- monoclinic HfO2 (P21/c), Mg on Hf's site next to Sn on Hf's site: HSE06 hybrid DFT (remark: the host may rearrange around Mg_Hf–Sn_Hf(+2); shallow levels aren't counted) maximum stable defect charge q 2 e
- 4H-silicon carbide, B_Si-Sc_Si: HSE06 hybrid DFT (remark: shallow levels aren't counted) maximum stable defect charge q 0 e, most negative stable charge state -2 e
- wurtzite GaN (P63mc), Be on Ga's site next to Mn on Ga's site: HSE06 hybrid DFT (remark: shallow levels aren't counted) maximum stable defect charge q 1 e, most negative stable charge state -2 e
- HfZrO4 (Pc), W on Hf's site, an ordered alloy: HSE06 hybrid DFT (remark: shallow levels aren't counted) maximum stable defect charge q 2 e
- β-gallium oxide (C2/m), Mg_Ga-Gaᵢ: HSE06 hybrid DFT (remark: shallow levels aren't counted) maximum stable defect charge q 2 e, most negative stable charge state 0 e
- silicon, Ge_Si-In_Si: HSE06 hybrid DFT (remark: Ge_Si–In_Si(0) may not be converged; shallow levels aren't counted) maximum stable defect charge q 0 e